DFT results

| Crystal | Space group | Theory | Mean electron effective mass [m_e] |
|---|---|---|---|
| Ba4 Co4 La2 O15 Sr2 | #9 | r2SCAN+U | 45.00 |